compound; method; remark; interlayer mass-transport rate per path, exchange mechanism, downward, at 25 °C [s⁻¹]; interlayer mass-transport rate per path, exchange mechanism, downward, at 100 °C [s⁻¹]; interlayer mass-transport rate per path, exchange mechanism, downward, at 250 °C [s⁻¹]; interlayer mass-transport rate per path, exchange mechanism, downward, at 400 °C [s⁻¹]
isolated Mg adatom at a close-packed step edge of Al(100); transition-state theory on PBEsol with r²SCAN+rVV10's prefactor; "the same calculation in r2SCAN+rVV10 missed its lab check on barriers; the prefactor is assumed, and may be tenfold off"; 68000; 2.8e+06; 1.9e+08; 2e+09